compound & method & remark & reaction enthalpy ΔHr (298 K) [kJ mol⁻¹] & Gibbs free energy of the products relative to the reactants at 100 °C and 1 bar [kJ mol⁻¹] & Gibbs free energy of the products relative to the reactants at 200 °C and 1 bar [kJ mol⁻¹] & Gibbs free energy of the products relative to the reactants at 300 °C and 1 bar [kJ mol⁻¹] & Gibbs free energy of the products relative to the reactants at 400 °C and 1 bar [kJ mol⁻¹] \\
\hline
protolytic elimination of HCl from Ti(CH3)Cl3 + HI to form Ti(CH3)Cl2I in the gas phase & ωB97M-V//ωB97X-D3(BJ) & this method missed its lab check on transition metals' reaction enthalpies & 17.4 & 15.2 & 14.8 & 14.5 & 14.2 \\